Crystal & Symmetry & System & Theory & Remark & E_f [eV] \\
\hline
ScSbSeTe2 & - & neutral Te antisite on the Se site in a sheet, 35-atom supercell, referenced to the pure elements & r2SCAN+rVV10 & doubtful: it includes the strain energy of another functional's geometry & 0.19 \\
TaVC2 & R-3m & neutral vacancy on the vanadium sublattice, 28-atom supercell, referenced to the pure elements & r2SCAN+rVV10 & doubtful: it includes the strain energy of another functional's geometry & 4.56 \\
SiGe & Cmc21 & neutral Li interstitial, Ge-rich chemical potentials, 32 atoms per supercell, biaxial ε∥ = +2.4% in (10-10) & PET-OMat-S (machine-learned potential) & - & -0.15 \\
Al3Ta2Sc2 & Cmmm & neutral Ta antisite on the Al site, 28-atom supercell, referenced to the pure elements & GGA-PBEsol & - & 1.64 \\
Mo2S3Se & Pm & neutral vacancy on the Se sublattice, 36-atom supercell, referenced to the pure elements & LDA & doubtful: it includes the strain energy of another functional's geometry & 2.83 \\
CuAu-ordered Ga2PAs & P-4m2 & neutral vacancy on the Ga sublattice, 32-atom supercell, referenced to the pure elements & r²SCAN & - & 4.33 \\
GaAl3O6 & Cm & neutral vacancy on the O sublattice (site 5 of 6), 40-atom supercell, referenced to the pure elements & r2SCAN+D3(BJ)-ATM & - & 7.13 \\
SnSi3 & R3m & neutral Cu interstitial, in the silicon-rich limit, using a cell of 28 atoms & MACE-MPA-0 (machine-learned potential) & - & 0.76 \\